First-principles data

Cs2BaCdBiAs [Pmc21] by HSE06 hybrid DFT => theoretical band gap 0.8 eV
Pd2RhHf2MgSb3 [P3m1, no. 156] by r2SCAN meta-GGA => formation energy -0.9 eV per atom
SmBiO3 [R-3], carriers: electrons by PBEsol, with the gap widened to HSE06's (remark: 4f levels left out) => electronic permittivity with the gap widened to HSE06's 4.6, static permittivity with the gap widened to HSE06's 22.6
InBiSe2 [R-3m, no. 166] by r2SCAN meta-GGA => volume 29 Å³ per atom
SnBe2SiP4 [I-4, no. 82], (114) face by r2SCAN meta-GGA (remark: may be polar) => surface energy 1.2 J/m²
AuCoO2 [R-3m, no. 166] by GGA-PBEsol => formation energy -0.8 eV per atom
SrGa2S4 (strontium gallium sulfide) [Fddd, no. 70] by HSE06 hybrid DFT => formation energy -1.3 eV per atom
Li2ZnAl2(CN2)5 [C222], (501) surface by r2SCAN meta-GGA => surface energy 1.1 J/m²